Task: estimate the PBEsol result for As substituting for Ge (site 3 of 3) in Sn2Ge3Si3 [P3m1] (1 in 12).
Answer: lattice constant a 4.108 Å, c 13.43 Å, average distance from the dopant site to its 4 nearest neighbors 2.592 Å and relative change in volume per atom 0.257 %

Q: What does BLYP give for ordered BeSe0.25S0.75 [P-43m, no. 215]?
A: The ΔEf is -1.11 eV atom⁻¹.

Task: estimate the LDA result for an In_Pb center in galena (PbS) [Fm-3m, no. 225] (12.5% In-doped).
Answer: calculated E_LUMO − E_HOMO 0.000 eV

Q: What does PBEsol give for the (110) surface of HfZrO4 [I41/a] (5.4 Å film)?
A: The ionization potential (IP) is 5.31 eV.

Task: estimate the PBE+D3(BJ) result for a sheet of Sn3Se2S4 [P-1, no. 2] (1 ML).
Answer: calculated minimum vertical band gap 1.564 eV

Q: What does r2SCAN give for the (110) face of TiCoBi [F-43m, no. 216] (film 6.3 angstroms in thickness)?
A: The surface energy σ is 1.59 J m⁻².

Q: What does PBEsol give for Ti2NbCAs2 [P3m1]?
A: The lattice constant a is 3.318 Å and the c is 9.194 Å.

Q: What does PBE give for the (11-20) face of NiPd [R-3m, no. 166] (film 6.7 angstroms in thickness)?
A: The electron work function is 4.52 eV.

Task: estimate the LDA result for Hg substituting for Al (next to 1 As and 3 P) in Al4P3As [Amm2] (1 in 16) (remark: doubtful: it includes the strain energy of another functional's geometry).
Answer: substitution energy E_sub 2.24 eV

Q: What does PW91 give for a P_C center (site 3 of 6) in HfSiC2 [P3m1, no. 156] (16.7% P-doped) (remark: doubtful)?
A: The total spin moment ms of the cell is 0.075 μB and the maximum site-projected spin moment is 0.053 μB.

Task: estimate the PBEsol result for a neutral Sn vacancy in a sheet of SnPtSe4 (under -2% of biaxial strain in its plane, 36-atom cell).
Answer: electron work function 5.11 eV

Task: estimate the LDA result for the (11-20) face of PbCdSeTe [R3m, no. 160] (film 8.7 angstroms in thickness).
Answer: ionization potential (IP) 5.30 eV

Task: estimate the MACE-MPA-0 (machine-learned potential) result for a Pb_In center in InGa2N3 [P63mc, no. 186] (1 of 6 replaced).
Answer: substitution energy E_sub 1.94 eV

Q: What does HSE06@PBE give for a neutral Nb vacancy in KNbO3 [Amm2] (under -1% of biaxial strain in the (100) plane, 30-atom cell)?
A: The calculated E_LUMO − E_HOMO is 2.694 eV, the total spin moment ms of the cell is 1 μB and the maximum site-projected spin moment is 0.237 μB.

As measured, Nb2O5 (orthorhombic, Pbam) has a band gap of 3.5 eV.
Q: What does PBEsol give for B-Nb2O5 [C2/c]?
A: The calculated widest band gap in the vicinity of the Fermi level is 2.605 eV and the calculated E_LUMO − E_HOMO is 2.605 eV.

Task: estimate the PBEsol result for the (110) face of BeAlB [F-43m, no. 216] (film 3.5 angstroms in thickness) (remark: doubtful).
Answer: electron work function 4.06 eV